amorphous 4:1:1 indium-gallium-zinc oxide, Ga atom (bonded to 4 O; 3.08 Å from the defect) at interstitial H (charge -1; as a hydroxyl; nearest metals Zn at 2.5 Å, In at 2.8 Å, In at 2.8 Å, Ga at 3.0 Å and Ga at 3.1 Å)
functional: LAK on r2SCAN geometries
remark: such values missed their lab check; a learned potential made the glass; it may ionize in a larger cell; metals trap two of the electrons, and in HSE06 such forms are almost never as stable as charge +1
quadrupole interaction constant C_Q of the ⁷¹Ga nucleus: -14.7 MHz

CsCl-type ruthenium aluminide, Re_Ru
functional: r²SCAN
remark: not checked against measurements
trace of the relaxation volume tensor: 2.1 Å³
strain derivative of the formation energy under tensile biaxial strain in the (001) plane: -32 meV/%
formation energy change per unit tensile strain under [100] uniaxial stress: -11 meV/%

amorphous 1:1:2 indium-gallium-zinc oxide, O atom (bonded to 1 In, 1 Ga and 2 Zn; 2.57 Å from the defect) at an O vacancy holding two H (charge +2; as one H on metal and a hydroxyl; the missing O was bonded to 1 In and 3 Zn; nearest metals Zn at 2.0 Å, Zn at 2.0 Å, In at 2.1 Å, Zn at 2.4 Å and Zn at 3.6 Å)
functional: r²SCAN
remark: not checked against measurements; a learned potential made the glass; without the cell's charged background, about 0.2 eV higher per unit of positive charge; with the core hole its sign may differ
initial-state contribution to the O 1s binding energy shift from the average over O atoms in the defect-free film: 0.53 eV
initial-state O 1s core-level shift (CLS) from the same atom's binding energy in the pristine structure: 0.40 eV

TiO2 in its rutile form, (100) film at -0.5% biaxial strain, space group Pnnm, the ideal rutile cell's axes, single domain at 0 K and fixed strain
functional: r2SCAN+rVV10 with PBEsol's Born charges and ε∞
remark: this method missed its lab check; undoped rutile TiO2 comes out much too soft
⟨εs⟩: 265
through-thickness static relative permittivity: 252
static dielectric constant ε0 in the a direction: 252
static dielectric tensor component εbb: 213
total (ionic + electronic) dielectric constant in the c direction: 330

Ni atom occupying the N lattice site of a freestanding h-BN single layer
functional: dielectric-dependent range-separated hybrid r2SCAN
remark: such values missed their lab check
(1+/0) defect level above the top of the valence band: 3.36 eV
Fermi-level position of the +1/0 charge-state transition, with the vacuum level as zero: -4.48 eV
acceptor ionization energy (0/1−): 6.30 eV
Fermi-level position of the 0/-1 charge-state transition, with the vacuum level as zero: -1.54 eV

hydroxylated (-111) face of monoclinic-phase HfO2 bearing 2.3 terminal and 2.3 bridging OH groups per square nanometer, surface Hf atom (bonded to 6 O, and to O of the adsorbate; 1.8 Å below the adsorbate-free surface's top heavy atom; one of 2 alike) beside reacted HCOOH (split into CHO2 (on Hf) and H (on O)), areal coverage of 0.76 per square nanometer
functional: r2SCAN on r2SCAN+rVV10 geometries
remark: other products may be lower
ground-state q_Bader(Hf): 2.67 e
final-state Bader charge of Hf, including the core-hole charge: 2.81 e

gas-phase dissociative electron attachment e⁻ + SiH2MeCl → SiH2Me + Cl⁻
functional: CCSD(T)//ωB97X-D3(BJ)
remark: not checked against measurements
0 K thermochemical threshold energy: 1.25 eV

gaseous Mo(NtBu)Me2, name: (tert-butylimido)dimethylmolybdenum
functional: ωB97M-V//ωB97X-D3(BJ)
spin multiplicity of the ground state: 3

C DB with three Si nearest neighbours near the interface of SiO2/4H-SiC, polar faces, 0.8 Å into the 4H-SiC from interface 2, the C face, (000-1), of 4H-SiC against SiO2, total charge -1, reaction: C-H + H in a bond of the channel → bare C + H2
functional: r2SCAN + transition-state theory with a kT/h prefactor
remark: one path at one site in one model; the bonds that change differ from those named; an end point may not be fully relaxed; a higher saddle may be missing; more than one step, with one saddle converged; the reactants have a lower arrangement; the same calculation in HSE06 missed its lab check
log₁₀ of the forward reaction rate (s⁻¹) including zero-point energy at 125 °C: 5.8
log₁₀ of the forward reaction rate (s⁻¹) including zero-point energy at 400 °C: 9.0

the aqueous oxidation of the Si-Ge bond of SiH(GeH3)(SiH3)-GeH3 (a cluster model of SiGe) by H2O2, 3 further explicit waters, etchant at 1 mol/L, multistep oxidation
functional: ωB97M-V/SMD//B3LYP-D4
remark: this method missed its lab check; in ωB97M-V/SMD it lies below a neighboring minimum, so is no barrier from that side
ΔG‡(TS1) relative to separated reactants (Si–O formation + 2 H transfers, 25 °C): 106.2 kJ/mol

silicon-I, Sc_Si, M_tot = 1 μ_B at q = 0, M_tot = 0 μ_B at q = -1
functional: HSE06
total mass-weighted distortion ΔQ (0/-1): 3.70 amu^½ Å
largest atomic displacement between the 0 and -1 charge states: 0.43 Å

bare TiN(100) surface, O atom (in C8H10O2Ru; bonded to C, and to Ti of the surface; O-C 1.19 Å, O-surface Ti 2.24 Å) of the adsorbed product of the step Ru(dmbd)(CO)3 → Ru(dmbd)(CO)2* + CO* (dmbd = 2,3-dimethylbutadiene), areal coverage of 0.86 per square nanometer
functional: PBEsol ΔSCF on r2SCAN+rVV10 geometries
remark: not checked against measurements; the product may have lower forms
ΔBE(O 1s) vs. O bonded to C in Ru(dmbd)(CO)3(g) (adsorbate-free surface work function added): -3.35 eV

amorphous 2:2:1 indium-gallium-zinc oxide, In atom (bonded to 6 O; to 5 O without the defect; 2.64 Å from the defect) at interstitial H (charge -1; as a hydroxyl; nearest metals Zn at 2.5 Å, In at 2.6 Å, In at 2.6 Å, Zn at 2.9 Å and Ga at 3.0 Å)
functional: HSE06 on r2SCAN geometries
remark: such values missed their lab check, which had only other elements; a learned potential made the glass; metals trap two of the electrons, and in HSE06 such forms are almost never as stable as charge +1; includes a lasting rearrangement of the glass
quadrupole coupling constant C_Q of ¹¹⁵In: -127 MHz

interstitial H near the interface of SiO2 on Si0.75Ge0.25(110) strained to Si, 0.1 Å into the Si0.75Ge0.25 from interface 2, bonded to 1 O at charge +1, bonded to 1 Si at charge -1
functional: r²SCAN
remark: one site in one model; a metastable level in HSE06; its depth differs with its charge; the same calculation in HSE06 missed its lab check
defect transition level (+1/0) above EV of Si0.75Ge0.25: 0.46 eV

Fd-3m Si with [As_Si] = 1.5×10²¹ cm⁻³ (3.12% of lattice sites), non-SOC calculation, ordered array of neutral impurities, host at its undoped r2SCAN lattice constants
functional: LAK on r2SCAN geometries
remark: the same calculation in HSE06 missed its lab check
calculated ΔEg (undoped host, same electron density, jellium background): -0.009 eV
electron optical effective mass (undoped host, same electron concentration, jellium background): 0.388 mₑ
unscreened ħω_p (undoped host, same electron count, jellium background): 2.35 eV

one Ta atom on a free-standing octahedral (1T) SnS2 monolayer missing one S atom from the upper face and a nearest S atom from the lower face, activated state for permeation through the membrane
functional: r2SCAN+rVV10
out-of-plane distance from the centre plane of the sheet: 1.02 Å
QB(Ta): 1.54 e
m_Hirshfeld(Ta): 0.01 Bohr magnetons
M_tot: 1 Bohr magnetons
closest Ta–S distance: 2.15 Å
closest Ta–Sn distance: 2.82 Å

decomposition of surface-bound CH3CO to surface-bound CH3C and oxygen adatom on Ni(111)
functional: harmonic transition-state theory on RPBE//rev-vdW-DF2
log10(kf/s⁻¹) at 200 °C: 1.3
log10(kf/s⁻¹) at 300 °C: 3.3
log10(kf/s⁻¹) at 400 °C: 4.7
log10 of the site-normalized backward rate constant in s⁻¹ at unit coverages, 300 °C: -0.1

fourth transition state in the aqueous cleavage of the Si-N bond of SiF3-NHSiH3 (a cluster model of silicon nitride) by water (helped by H2SO4), 3 further explicit waters, etchant at 1 mol/L, its parts already together, associative path; at this point: 2 H transfers
functional: B3LYP-D4/C-PCM
internuclear distance of the scissile Si–N bond to the leaving group: 1.948 Å
magnitude of the imaginary vibrational frequency: 616 cm⁻¹

F/α-cristobalite SiO2(101) at a coverage of 4.9 nm⁻², etch step (*O)2SiF2 + COF2(g) → (*O)SiF3 + *OCOF (COF2 breaking the Si-O back bond; once the site has reacted with 1 HF), 1.63 nm² supercell
functional: rev-vdW-DF2//r2SCAN+rVV10
remark: r2SCAN+rVV10 missed its lab check on barriers
barrier height ΔE‡ above the adsorbed pre-reaction complex: 1.73 eV
ΔE‡ measured from the separated reactants: 1.51 eV
reverse barrier: 1.63 eV
overall activation energy (maximum energy increase from any state to any subsequent state): 1.73 eV

amorphous 1:3:6 indium-gallium-zinc oxide, O atom (neighbours Ga at 1.86 Å (which has 4 O), Ga at 1.98 Å (4 O), Zn at 2.06 Å (4 O), Zn at 2.08 Å (4 O); 3.01 Å from the defect) at an O vacancy (charge 0; the missing O was bonded to 2 Ga and 1 Zn; nearest metals Ga at 1.3 Å, Ga at 1.7 Å, Zn at 2.3 Å, Ga at 3.1 Å and Zn at 3.1 Å), 1 eV broadening, energies calibrated against the measured ZnO peak
functional: r2SCAN with half a core hole
remark: such values missed their lab check; a learned potential made the glass
O K-edge absorption onset at a cross section of 0.25 Mb: 533.02 eV
O K-edge XAS centroid (528–548 eV): 538.95 eV
X-ray absorption peak energy Ep (O K edge, 1st of 3 peaks): 534.9 eV
E_peak (O K-edge XAS, 2nd of 3 peaks): 536.3 eV
photon energy at the 3rd of 3 O K-edge absorption maxima: 538.6 eV

interstitial O2 molecule in a-InGaO with In:Ga = 1:5, net charge 0, triplet molecular O2, not bound to a metal through either O
functional: r²SCAN
remark: a learned potential made the glass
d_O–O: 1.212 Å
highest harmonic frequency from a partial Hessian of the defect atoms only: 1540 cm⁻¹
avg. Bader charge per atom of that O: -0.07 e

clean AlN (10-10), reaction H2O(g) → OH* + H* (dissociative adsorption; OH goes to the Al atom and H to the N atom) at two top atoms that surface each other across a trough (bare Al and bare N), surface cell area 1.23 nm²
functional: r2SCAN+rVV10
remark: this method missed its lab check on barriers; no saddle was found
barrier height with respect to the start of the path: 0.00 eV

the reaction Ru(CH2CHCHCH2)(PhEt)* → Ru(CH2CHCHCH2)* + PhEt* on Ru(10-11), PhEt: ethylbenzene
functional: optB88-vdW//rev-vdW-DF2
remark: this method puts whole depositions too far uphill
ΔE_rxn (species adsorbed separately): -0.35 eV

gaseous BiOCl, name: chlorooxobismuth
functional: ωB97M-V//ωB97X-D3(BJ)
remark: not checked against measurements
first vertical ionization energy: 9.92 eV
ionization energy (adiabatic): 9.50 eV
electron affinity (vertical): 1.87 eV
adiabatic electron affinity (EA_a): 2.14 eV
first VDE of the corresponding monoanion: 2.27 eV